compound & space group & method & result \\
\hline
pyrite-type platinum dinitride & - & r2SCAN & m_e* 0.60 m0 \\
AgCdGaTe3 & Cm & r2SCAN + spin-orbit coupling & band gap E_g including spin-orbit coupling (r2SCAN) 0.21 eV \\